Ba1 Mo1 Se3 (Pm-3m) by HSE12 -> bulk modulus 82 GPa
Ag2 Lu1 (P6/mmm), on the lattice of LuIn2 by mBEEF -> density of states within about 0.2 eV of the Fermi level 0.656 states/eV per atom, mean Fermi velocity 6.097 10⁵ m/s
Ir1 Mo4 Rh1 Ta1 W1 (Pmm2) by MACE-MPA-0 (machine-learned potential) -> formation energy -0.1 eV/atom
Co5 Ni1 O8 (F-43m) by PBEsol (remark: doubtful: the cell isn't fully relaxed) -> net magnetic moment 0.4 μB/atom
Ge4 Ni1 Pd2 Pt1 (Pm) by WC -> density of states within about 0.2 eV of the Fermi level 0.302 states/eV per atom
Bi3 La4 Te1 (P2/c) by HSE06 -> density of states within about 0.4 eV of the Fermi level 0.279 states/eV per atom
Fe1 Pd1 Rh6 (Pmm2) by HISS (remark: not the ground state) -> density of states within about 0.2 eV of the Fermi level 0.346 states/eV per atom, spin polarisation near the Fermi level -57.16 %, largest spin moment on one atom 3.605 μB
Co2NiSn (P4/mmm) by PBEsol -> bulk modulus 196 GPa
Fe2InTaO6 (R3) by PBEsol -> formation energy -1.7 eV/atom
As2 O6 Te1 (Cmce) by revM11 -> calculated band gap 7.1 eV
C6H5AsO3 (P2_1/m), at 1 GPa by LDA -> mean electron effective mass 2.14 m_e
La2 O7 Zr2 (C2/m), +3% biaxial strain in the (001) plane by HSE06 -> lattice constant a 7.341 Å, lattice constant b 10.38 Å, lattice constant c 5.459 Å, density 4.668 g/cm³, mean distance to the nearest neighbour 2.061 Å, shortest distance from O to its first shell of neighbours 1.976 Å; vs experiment: unstrained La2 O7 Zr2 (Fd-3m): density = 6.05 g/cm³
Co2 Pt2 Rh3 (C2/m) by r2SCAN+rVV10 -> calculated band gap 0.0 eV
hexagonal SrNiO3 (P6_3/mmc), -3% uniaxial strain along [1-100] by PBEsol -> volume 11 Å³/atom
Fe1 Ir3 Zr4 (I4/mmm) by rev-vdW-DF2 -> net magnetic moment 0.2 μB/atom
Ca1 Ga1 Li2 (Fm-3m) by PBEsol -> bulk modulus 31 GPa
C7H5N3O6 (P-1) by r2SCAN+D3(BJ) (remark: doubtful: the cell isn't fully relaxed) -> formation energy -0.1 eV/atom
Ni1 Si4 Ta2 Ti1 (Pmm2), at 6 GPa by BEEF-vdW -> density of states within about 0.2 eV of the Fermi level 0.673 states/eV per atom
Mg2SbN3 (C2/c) by AM05 -> volume 13 Å³/atom
Co2 Cu4 Ni1 (P1) by PBEsol -> formation energy 0.1 eV/atom
Ba1 Cd1 Cu4 O6 (Pmm2) by SevenNet-0 (machine-learned potential) (remark: without LO-TO splitting) -> highest zone-center phonon frequency 530 cm-1
Rh3 Ti2 Y2 (R-3m) by MACE-MPA-0 (machine-learned potential) -> elastic constant C44 40.34 GPa, Poisson's ratio (Hill average) 0.269, longitudinal speed of sound in a polycrystal 3.805 km/s, transverse speed of sound in a polycrystal 2.140 km/s, elastic Debye temperature 258.8 K
In1 Li1 O2 (R-3m) by HSE06 -> calculated smallest direct gap 3.406 eV
Mn3 Ru1 Si4 Y2 (P-4m2) by PBEsol -> formation energy -0.7 eV/atom